{"compound": "ThOsH6", "space_group": "No. 166", "method": "PBEsol", "lowest zone-center optical phonon frequency (negative if imaginary) [1/cm]": 71.33, "mean electronic dielectric constant ε_∞": 9.741, "long-wavelength index of refraction (isotropic average)": 3.121, "birefringence Δn (n_e − n_o)": 0.035}